Formula, Symmetry, Method, Compression modulus [GPa]
K2AgCuO4, Cmmm, r2SCAN+rVV10, 63
orthorhombic La3V4O12, "Pmmm, orthorhombic", DFT (PBE), 187